{"compound": "hexagonal La2O3", "space_group": "P-3m1", "system": "Co on La's site, charge -2, spin 1, about C1 symmetry, nucleus: La with 7 O at 2.38 to 2.76 Å, 4.78 Å from the atom with the most spin", "method": "PBEsol on HSE06 geometries", "remark": "hardly checked against measurements for such a metal; the isotropic part lacks core polarization", "isotropic ¹³⁹La hyperfine coupling a [MHz]": 8.05, "axial ¹³⁹La hyperfine coupling b (A∥ = a + 2b) [MHz]": 1.48}